## gas-phase reaction W(NEt2)6 → W(NEt2)5 + NEt2
PBE0-D3(BJ) results
W-N bond length to the leaving ligand in the reactant: 2.047 Å
Wiberg-Mayer bond order to the leaving group (total): 0.85
relaxed bond stiffness (inverse compliance) of the bond being cleaved: 245 N/m
QTAIM charge of the leaving ligand in the reactant: -0.46 e
non-ZPE-corrected dissociation energy to fragments in their unrelaxed geometries: 319 kJ mol⁻¹

## gas-phase reaction WCl5(NCMe) → WCl5 + MeCN, NCMe: acetonitrile
PBE0-D3(BJ) results
W-N bond length to the leaving ligand in the reactant: 2.176 Å
Wiberg-Mayer bond order to the leaving group (total): 0.39
relaxed bond stiffness (inverse compliance) of the bond being cleaved: 120 N/m
QTAIM charge of the leaving ligand in the reactant: 0.07 e
non-ZPE-corrected dissociation energy to fragments in their unrelaxed geometries: 133 kJ mol⁻¹

## gas-phase reaction WF5(NMe2) → WF5 + NMe2
PBE0-D3(BJ) results
W-N bond length to the leaving ligand in the reactant: 1.920 Å
Wiberg-Mayer bond order to the leaving group (total): 1.10
relaxed bond stiffness (inverse compliance) of the bond being cleaved: 439 N/m
QTAIM charge of the leaving ligand in the reactant: -0.23 e
non-ZPE-corrected dissociation energy to fragments in their unrelaxed geometries: 411 kJ mol⁻¹

## gas-phase reaction WF5(NHtBu) → WF5 + NHtBu
PBE0-D3(BJ) results
W-N bond length to the leaving ligand in the reactant: 1.923 Å
Wiberg-Mayer bond order to the leaving group (total): 1.14
relaxed bond stiffness (inverse compliance) of the bond being cleaved: 421 N/m
QTAIM charge of the leaving ligand in the reactant: -0.26 e
non-ZPE-corrected dissociation energy to fragments in their unrelaxed geometries: 432 kJ mol⁻¹